Calculations on CsBC (space group P-6m2, No. 187) with DFT (LDA) yield a formation energy of 0.53 eV atom⁻¹.
Calculations on CrGeF6 (space group R-3, No. 148) with DFT-PBEsol yield a formation energy of -2.34 eV atom⁻¹.
With DFT-HSE06, we obtain for Sn2Sb2Te2Se3 (space group Cm, No. 8) a formation energy of -0.21 eV atom⁻¹.
With DFT-HSE06, we obtain for Nb2Ti2CN (space group Pm, No. 6) (remark: doubtful: it includes the strain energy of another functional's geometry) a formation energy of -0.98 eV atom⁻¹.
With DFT-r2SCAN, we obtain for BaPbCdO2Br2 (space group Cm, No. 8) a formation energy of -1.85 eV atom⁻¹.
Calculations on Ga3AlP2Sb2 (space group P3m1, No. 156) with MS-PBEl yield a formation energy of -0.26 eV atom⁻¹.
Calculations on Na2NiBr5 (space group I4mm, No. 107) with SevenNet-l3i5 (machine-learned potential) (remark: doubtful: it relaxed to a cell whose proportions differ from the given one's by over 8%) yield a formation energy of -0.88 eV atom⁻¹.
With RPA@r2SCAN, we obtain for Li2TlNO4 (space group I-42m, No. 121) a formation energy of -0.90 eV atom⁻¹.
Calculations on MgGeS2 (space group R-3m, No. 166) with DFT-PBEsol yield a formation energy of -0.83 eV atom⁻¹.
With DFT-PBEsol, we obtain for CaRh3Sn2 (space group P6mm, No. 183) a formation energy of -0.57 eV atom⁻¹.
Calculations on TiWN2 (space group Pmmn, No. 59) with DFT-PBEsol yield a formation energy of -1.16 eV atom⁻¹.
With MACE-MPA-0 (machine-learned potential), we obtain for Ca2AlNbO6 (space group Fm-3m, No. 225) a formation energy of -3.06 eV atom⁻¹.
With MACE-MPA-0 (machine-learned potential), we obtain for In3GaN3Sb (space group R3m, No. 160) a formation energy of 0.10 eV atom⁻¹.
With LAK, we obtain for InAl5As4P2 (space group P3m1, No. 156) (remark: doubtful: it includes the strain energy of another functional's geometry) a formation energy of -0.58 eV atom⁻¹.
With DFT-r2SCAN, we obtain for NbW2CN2 (space group Cm, No. 8) a formation energy of -0.63 eV atom⁻¹.
With DFT-PBEsol, we obtain for Hg2Zn3SSe4 (space group R3m, No. 160) a formation energy of -0.47 eV atom⁻¹.